Computed values

At the HSE06 level, a pair made of hydrogen in an interstitial position and iron in an interstitial position (H_i–Fe_i) in Si (charge +2, spin 3/2, about Cs symmetry, nucleus: Si with 1 H at 1.59 Å, 3 Si at 2.34 to 2.41 Å and 1 Fe at 2.47 Å, 2.47 Å from the atom with the most spin) shows a N↑ − N↓ in the atom's Voronoi cell of 0.007 electrons, a s-projected spin magnetization within the atom's PAW sphere of 0.002 electrons, a p-projected spin magnetization within the atom's PAW sphere of 0.006 electrons and a d-orbital spin population in the atom's PAW sphere of -0.001 electrons.
According to PBEsol on HSE06 geometries, a pair made of a carbon vacancy defect and arsenic at the silicon position (v_C–As_Si) in 4H-SiC (4H polytype, charge 0, spin 1/2, on the hexagonal site of Si and the quasi-cubic site of C, about Cs symmetry, nucleus: Si with 3 C at 1.88 Å, with the most spin) has a N↑ − N↓ in the atom's Voronoi cell of 0.346 electrons.
According to PBEsol on HSE06 geometries, a pair made of hydrogen in an interstitial position and tin at the hafnium position (H_i–Sn_Hf) in monoclinic HfO2 (space group P21/c) (charge 0, spin 1/2, about C1 symmetry, nucleus: Hf with 7 O at 2.06 to 2.23 Å, 3.95 Å from the atom with the most spin) (remark: this charge is never the stable one) has a N↑ − N↓ in the atom's Voronoi cell of 0.009 electrons.